Calculated properties

compound; case; method; remark; eQV_zz/h at the ⁷⁵As nucleus [MHz]; integrated spin magnetization in the atom's Voronoi volume [electrons]
cubic GaAs; hydrogen interstitial adjacent to a missing gallium atom (H_i–v_Ga), charge 0, spin 1, about Cs symmetry, nucleus: As with 4 Ga at 2.45 to 2.47 Å, 4.04 Å from the atom with the most spin, mean of 2 alike; r2SCAN on HSE06 geometries; the ground state is unsure; 9.60; 0.043